DFT results

formula & space group & case & theory & remark & isotropic hyperfine interaction with the oxygen-17 nucleus [MHz] & axial component of the ¹⁷O hyperfine tensor, (A∥ − A$_{iso}$)/2 [MHz] \\
\hline
InGaZnO$_4$ & P2/m, #10 & Fe on the Ga site, Ga and Zn ordered in rows, charge 0, spin 5/2, about Cs symmetry, nucleus: O with 1 Fe at 1.97 Å and 3 In at 2.20 to 2.23 Å, 1.97 Å from the atom with the most spin & r2SCAN on HSE06 geometries & in a test radical the isotropic part was over 25% off the all-electron value & -14.7 & -2.26 \\